Task: estimate the ωB97M-V//ωB97X-D3(BJ) result for the gas-phase dissociation BMeBr2⁻ → BMeBr + Br⁻ (remark: not checked against measurements).
Answer: dissociation energy at 0 K 1.44 eV

Q: What does r2SCAN meta-GGA give for an In atom (bonded to 6 O; 3.14 Å from the defect) at an O vacancy (charge 0; the missing O was bonded to 4 In; nearest metals In at 2.2 Å, In at 2.2 Å, In at 2.4 Å, In at 2.4 Å and In at 3.1 Å) in amorphous indium gallium zinc oxide with an atomic ratio of In:Ga:Zn = 4:2:3 (remark: not checked against measurements; a learned potential made the glass; with the core hole its sign may differ)?
A: The In 1s binding energy shift without final-state effects, relative to the In average in the defect-free film is -0.13 eV and the initial-state chemical shift of the In 1s XPS binding energy from the same atom's defect-free value is -0.07 eV.

Task: estimate the rev-vdW-DF2 result for Mo((CH3)3CN)2(N(CH3)2)2 adsorbed on Mo(321) (remark: this method missed its lab check; some starts fell apart, so it may be short-lived).
Answer: adsorption energy (negative values indicate binding) -4.61 eV and reaction energy to form it from solid molybdenum and gaseous CH4, NH3 and H2 5.91 eV

Task: estimate the r²SCAN-D4//ωB97X-D3(BJ) result for the gas-phase dissociative electron attachment e⁻ + BBrI → BI⁻ + Br (remark: not checked against measurements).
Answer: reaction threshold energy from thermochemistry at 0 K 2.57 eV

Task: estimate the HSE06 on r²SCAN geometries result for an In atom (bonded to 6 O; 3.52 Å from the defect) at interstitial H (charge -1; as a hydroxyl; nearest metals Ga at 2.4 Å, Zn at 2.6 Å, In at 2.7 Å, Ga at 2.8 Å and In at 2.9 Å) in amorphous indium gallium zinc oxide with an atomic ratio of In:Ga:Zn = 3:2:1 (remark: such values missed their lab check, which had only other elements; a learned potential made the glass; it may ionize in a larger cell; metals trap two of the electrons, and in HSE06 such forms are almost never as stable as charge +1; the sign means little, as η is near 1).
Answer: quadrupole coupling constant C_Q of ¹¹⁵In -288 MHz

Task: estimate the DFT (PBEsol) result for polar orthorhombic (Pca21) Hf0.5Zr0.5O2 with Y on 3.12% of the cation sites and Ta on 3.12% of the cation sites (stress-free, one quasi-random Hf15Zr15YTaO64 cell, uniform polarization reversal with the polar and spacer layers swapping roles) (remark: not checked against measurements; another path to the same state is lower).
Answer: ferroelectric switching energy barrier 90.4 meV per formula unit

Q: What does B3LYP-D4/C-PCM give for the first transition state of the Si-N bond-breaking wet-etch reaction of Si(NHSiH3)2(OH)-NHSiH3 (SiN_x cluster model) with aqueous HF2⁻ (3 further explicit waters, etchant at 1 mol/L, associative path; at this point: Si-F forms)?
A: The interatomic distance r(Si-N) for the bond to the departing group is 1.726 Å, the magnitude of the unstable-mode frequency is 122 1/cm, the Si-F distance (forming bond) is 2.177 Å and the angle of the bond being formed to the leaving-group bond is 82 degrees.

Q: What does harmonic transition-state theory on RPBE//rev-vdW-DF2 give for the reaction Ti(N(CH3)2)4* → Ti(N(CH3)2)3* + N(CH3)2* on Al-terminated γ-TiAl(110)?
A: The log10 of the reverse reaction rate per site in s⁻¹ at unit coverages and 300 °C is -0.5 and the log10 of the fraction of gas-phase collisions with the surface that lead to reaction at 300 °C is -17.8.

Q: What does DFT (PBEsol) give for ZrO2 (polar orthorhombic Pca2₁) doped with Er on 18.8% of the cation sublattice and charge-balanced by vacancies on 4.69% of O sites (stress-free, one quasi-random Zr26Er6O61 cell, single domain, axis 1 the long one and 3 along the polarization as counted from fluorite) (remark: not checked against measurements; the polar phase is strongly distorted; a more distorted form of the stress-free polar phase is lower)?
A: The elastic stiffness coefficient c11 (Voigt notation) is 296 GPa, the elastic stiffness coefficient c22 (Voigt notation) is 367 GPa, the elastic stiffness coefficient c33 (Voigt notation) is 372 GPa, the elastic stiffness coefficient c23 (Voigt notation) is 128 GPa, the elastic stiffness coefficient c13 (Voigt notation) is 101 GPa and the elastic stiffness coefficient c12 (Voigt notation) is 121 GPa.

Task: estimate the r²SCAN ΔSCF on r²SCAN+rVV10 geometries result for a Ti atom (bonded to 4 I, and to Ni of the surface) of intact adsorbed TiI4 on clean NiAl(110) surface (coverage 1.08 per nm²) (remark: its lab check passed, but had no case like this; its calibration, in a metal, may not carry over; at best metastable, as a reacted form is lower; less sure for a transition metal in a compound).
Answer: Ti 2p3/2 core-level binding energy (CLBE, Fermi-level reference, aligned to one measured peak) 454.69 eV

Q: What does RPBE//rev-vdW-DF2 give for the elementary step SiIN(CH3)2* + * → SiN(CH3)2* + I* on NbSi2(10-12) with Si termination?
A: The energy barrier for the surface reaction from the adsorbed initial state is 0.26 eV.

Task: estimate the transition-state theory on ωB97M-V//PBE0-D3(BJ) result for the gas-phase reaction Zr(MeCp)2Me(OMe) + HF → Zr(MeCp)2MeF + MeOH (remark: not checked against measurements; the reactants first form a complex; the barrier from the reactants' complex may be much higher).
Answer: decadic logarithm of the rate per molecule (s⁻¹) at T = 200 °C with 100 Pa of the co-reactant 5.3, decadic logarithm of the rate per molecule (s⁻¹) at T = 300 °C with 100 Pa of the co-reactant 4.7 and decadic logarithm of the rate per molecule (s⁻¹) at T = 400 °C with 100 Pa of the co-reactant 4.3

Task: estimate the r²SCAN on r²SCAN+rVV10 geometries result for one Ne atom in amorphous phase of ZrO2 (at one cell's bottleneck, in a ring of 4 Zr and 4 O atoms, centred 0.75 Å from the nearest atom of the undisturbed glass, closest contact Ne to O 2.28 Å) (remark: not checked against measurements; a learned potential made the glass; bonds of the glass change).
Answer: permeation activation energy EP (maximum along the most favorable pathway through the glass, measured from the free gas) 2.95 eV and bottleneck energy of the easiest diffusion path through the glass, relative to the most stable site 2.48 eV

Q: What does transition-state theory on optB88-vdW//r²SCAN+rVV10 give for the reaction O-[C2H6ClSi]* + MoCl5 → O-MoCl4* + [C2H6ClSi]Cl at a full inhibitor layer of dichlorodimethylsilane (bound by SiMe2Cl2 + H* → SiC2H6Cl* + HCl; 3.6 per nm²) on amorphous Al2O3 with 7.2 OH per nm² (1.11 nm² cell, gas at 10 Pa) (remark: not checked against measurements; from a constrained structure, not a true saddle; one patch of a glass that a learned potential made; the slab has a lower form; with estimated vibrations)?
A: The Arrhenius activation energy Ea with the adsorbed state as initial state, T = 400 °C is 3.35 eV, the log10[k(400 °C)/s⁻¹] for the adsorbed precursor state reacting is -14.8 and the log10 of the reactive sticking coefficient at 400 °C is -27.4.

Q: What does HSE06 (partly with r²SCAN force constants) + T-matrix and Boltzmann transport give for a Fe interstitial defect in 4H-SiC (4H polytype, neutral, 2 unpaired electrons, 1e20 defects/cm³) (remark: the same calculation in r2SCAN missed its lab check; leaves out scattering by the defect's spin or reorientation; from a small supercell, whose images affect the defect strongly)?
A: The mean phonon-defect scattering rate τ⁻¹ at a frequency of 2 THz is 1.0 ns⁻¹, the mean phonon-defect scattering rate τ⁻¹ at a frequency of 3 THz is 130 ns⁻¹, the mean phonon-defect scattering rate τ⁻¹ at a frequency of 4 THz is 44 ns⁻¹, the mean phonon-defect scattering rate τ⁻¹ at a frequency of 6 THz is 250 ns⁻¹, the mean phonon-defect scattering rate τ⁻¹ at a frequency of 8 THz is 140 ns⁻¹ and the mean phonon-defect scattering rate τ⁻¹ at a frequency of 12 THz is 140 ns⁻¹.

Q: What does transition-state theory on optB88-vdW//r²SCAN+rVV10 give for the reaction O-[C4H12NSi]* + MoCl5 → O-MoCl4* + [C4H12NSi]Cl at a full inhibitor layer of bis(dimethylamino)dimethylsilane (bound by SiMe2(NMe2)2 + H* → SiC4H12N* + C2H7N; 2.1 per nm²), less one molecule per cell, on amorphous SiO2 with 4.1 OH per 100 Å² of surface (1.45 nm² cell, gas at 10 Pa) (remark: not checked against measurements; one patch of a glass that a learned potential made; the reference layer relaxed to a lower form; the slab has a lower form; with estimated vibrations)?
A: The log10[k(400 °C)/s⁻¹] for the adsorbed precursor state reacting is -2.9.

Q: What does LAK on r²SCAN geometries give for SiGe (F-43m) with Sn on 1.56% of the Si sites (3.7×10²⁰ cm⁻³) (ordered alloy, periodic array of neutral dopants, at the undoped r2SCAN lattice, no spin-orbit coupling) (remark: not checked against measurements)?
A: The position of the L conduction-band minimum relative to Ec before doping is 0.451 eV and the conduction valley shift (EL − Ec)_doped − (EL − Ec)_undoped is -0.007 eV.

Task: estimate the r²SCAN-D4//PBE0-D3(BJ) result for the gas-phase reaction Te(OiPr)2 + NH3 → Te(NH2)(OiPr) + iPrOH (remark: not checked against measurements).
Answer: reaction enthalpy change, ΔH_rxn (298 K) 14.0 kJ/mol

Q: What does spin-polarized r²SCAN+rVV10 on geometries relaxed without spin give for a short-circuited TiN(111)/AlN(0001)/TiN(111) capacitor with a wurtzite film and Ti-terminated electrodes (8 cation planes thick, rock-salt TiN strained to fit the film, abrupt single-domain model) (remark: the same calculation in r2SCAN+rVV10 missed its lab check; sensitive to spin; includes any change in the interface's bonding)?
A: The ferroelectric modulation of the electron barrier height (polarisation away from minus towards the electrode) is -0.21 eV.

Task: estimate the r²SCAN with HSE06 band edges result for Ni on Al's site in zinc-blende AlP (F-43m) (remark: this method missed its lab check on levels).
Answer: zero-phonon line (ZPL) for hole capture at q = -1 1.15 eV, reorganization energy for hole capture by the q = -1 defect 0.20 eV, average phonon energy for hole capture in charge state -1 37 meV, S (Huang–Rhys, lower bound) for h⁺ capture at q = -1 5.3, classical activation barrier to radiationless hole capture at a centre of charge -1 1.15 eV and emission FWHM at 300 K for hole capture in charge state -1 0.26 eV

Task: estimate the TASK result for amorphous In-W oxide (In:W = 5:1) (remark: a learned potential made the glass; not checked against measurements; this method's gaps are too narrow, to judge by measurements on In-Ga-Zn oxides; larger cells give narrower gaps).
Answer: theoretical Eg (incl. band tails) 2.76 eV

Task: estimate the r²SCAN+rVV10//rev-vdW-DF2 result for W(CO)6* → W(CO)5* + CO* on W(110) (remark: the same calculation in rev-vdW-DF2 missed its lab check; the path may rise further; only an estimate, as no saddle converged).
Answer: energy barrier for the surface reaction from the adsorbed initial state 0.30 eV and apparent activation barrier, referenced to the gas-phase reactant -0.25 eV

Q: What does LAK ΔSCF on r²SCAN geometries give for a Zn atom (neighbours O at 1.94, 1.98 and 2.01 Å; H at 1.62 Å; nearest metal Zn at 2.88 Å; 1.62 Å from the defect) at an O vacancy holding one H (charge -1; as H on metal; the missing O was bonded to 1 In and 3 Zn; nearest metals Zn at 1.6 Å, Zn at 1.8 Å, In at 2.0 Å, Zn at 2.1 Å and Zn at 3.5 Å) in amorphous indium gallium zinc oxide with an atomic ratio of In:Ga:Zn = 1:1:4 (remark: not checked against measurements; a learned potential made the glass; it may ionize in a larger cell; metals trap two of the electrons, and in HSE06 such forms are almost never as stable as charge +1; without the cell's charged background, about 0.2 eV higher per unit of positive charge)?
A: The ΔBE(Zn 2p) relative to the Zn mean in the defect-free film is -0.04 eV.

Q: What does transition-state theory on ωB97M-V//r²SCAN+rVV10 give for the reaction Mg(C5H5)2(g) + NH2* → NH(MgC5H5)* + C5H6(g) (exchange with a surface group; the two bonds swap partners) at a surface Ga atom on otherwise adsorbate-free In0.25Ga0.75N(10-10) surface (a neighbouring N bears H, 1.39 nm² cell) (remark: not checked against measurements; a higher saddle may lie on the way; a lower path may exist; crowded by its periodic images; one random arrangement of the alloy; the products lie above the transition state; the saddle covers only a later part of the step)?
A: The log10[k(700 °C)/s⁻¹], starting from the first state of the path is 4.2, the log10[k(900 °C)/s⁻¹], starting from the first state of the path is 5.8 and the log10[k(1100 °C)/s⁻¹], starting from the first state of the path is 6.9.

Q: What does DFT (PBEsol) give for a (110) superlattice of perovskite SrTiO3 and CaTiO3 (1 and 1 cation planes in turn, stress-free, space group P42mc, pseudocubic axes a ≤ b) (remark: not checked against measurements; omits the quantum motion that keeps real SrTiO3 non-polar)?
A: The mean Ti polar displacement ⟨ua⟩ is 0.000 Å, the site-averaged Ti polar displacement δb is 0.000 Å and the average c-axis polar displacement of titanium atoms is 0.152 Å.

Task: estimate the rev-vdW-DF2 result for SiClN(CH3)2* → SiN(CH3)2* + Cl* on the Si-terminated tetragonal WSi2(112) surface (remark: not checked against measurements).
Answer: energy of reaction with all species adsorbed separately -0.15 eV

Q: What does rev-vdW-DF2//r²SCAN+rVV10 give for the etch reaction 1/2 Cu2O(s) + Hhfac(g) → Cu(hfac)(g) + 0.5 H2O(g) of Cu2O in its bulk form (Pn-3m) (remark: only r2SCAN+rVV10 has a lab check's verdict)?
A: The ΔE_rxn per atom removed (overall reaction) is 1.53 eV.

Task: estimate the r²SCAN+rVV10 result for Ce-substituted Pca2₁ ZrO2, 6.25% of cation sites ((111) film at -3% biaxial strain, one quasi-random Zr30Ce2O64 cell, uniform polarization reversal with the polar and spacer layers swapping roles) (remark: this method missed its lab check; the path passes a structure below both polar states; real films switch at far lower fields).
Answer: Ec,int from the path's maximum slope, forward direction 8.3 MV/cm and backward intrinsic coercive field (maximum-slope estimate from the switching path) 8.3 MV/cm

Task: estimate the ωB97M-V//ωB97X-D3(BJ) result for the gas-phase DI channel e⁻ + CuCl(NH2) → 2e⁻ + Cu(NH2)⁺ + Cl (remark: not checked against measurements; the double hybrid and the other functionals disagree).
Answer: reaction threshold energy from thermochemistry at 0 K 11.37 eV

Task: estimate the HSE06 ΔSCF on r²SCAN+rVV10 geometries result for a surface Zn atom (bonded to 3 O, and to O of the adsorbate; 1.1 Å below the adsorbate-free surface's top heavy atom) beside the adsorbed product of the step O-ZnEt* + H2O → O-Zn(OH)* + C2H6 (earlier: ZnEt2 binds at O-H and loses Et as C2H6) on a-InGaZnO4 functionalized with OH at 6.9 groups/nm² (coverage 0.86 per nm²) (remark: its lab check passed, but had no case like this; one small patch, and a learned potential made the glass; the surface is metastable, as it has a lower form; the product may have lower forms).
Answer: binding energy offset of the zinc 2p3/2 photoemission peak from the substrate's own peak 0.38 eV

Task: estimate the r²SCAN+rVV10 result for perovskite CaTiO3 with 3 Hf for Ti in 8 formula units (one quasi-random cell, stress-free, space group P1, pseudocubic axes a ≤ b ≤ c) (remark: not checked against measurements; the cell is polar, so this may be a frozen ferroelectric's response; includes local shifts around the defects).
Answer: ionic contribution to the polarization based on formal charges 5.9 μC/cm²

Task: estimate the DD-r²SCAN result for a C interstitial defect in monoclinic HfO2 (net spin 1 μB at charge -3 and 0 μB at charge -4, in a metastable form at charge -4) (remark: one charge is never the lowest (negative U); the same atoms are lower as another defect; the host also self-traps holes; such values missed their lab check).
Answer: emission FWHM at 0 K for hole capture in charge state -4 0.44 eV